Simulation summary

NaLi2AgI4 (Ama2) | r²SCAN+D3(BJ)-ATM | direction-averaged hole mass m_h (harmonic mean) 0.844 m₀ | ΔE vs. I-42m order -1.554 meV per atom
Ga4AlSb2As3 (Imm2) | AK13 | direction-averaged hole mass m_h (harmonic mean) 0.171 m₀